α-cristobalite SiO2(101) with 4.9 single silanols per nm², band of the Si-O stretch of O bonded to Hf and Si (mixed with the Hf-O stretch of O bonded to Hf and Si; one mode per cell) at the reacting site before the step Hf-O-H* + Zr(NMe2)4 → Hf-O-Zr(NMe2)3* + HNMe2 (earlier: HfCl4 binds at O-H and loses Cl as HCl, then H2O replaces the grafted group's Cl with OH, releasing HCl (three times)), 1.6 nm² cell by rev-vdW-DF2 (remark: such values missed their lab check in r2SCAN+rVV10) → harmonic frequency 1019 cm-1